Simulation summary

Within PBEsol, cadmium zinc selenide (Cd2Zn3Se5) in I-4m2, no. 119 (+2.4% (001) biaxial strain) is found to have a mean electron mass of 0.07 m_e.
Cu4Sb4Se3STe4 in Pm, no. 6 (-1% (001) biaxial strain) was studied in r2SCAN+D3(BJ), where its mean electron mass equals 0.13 m_e.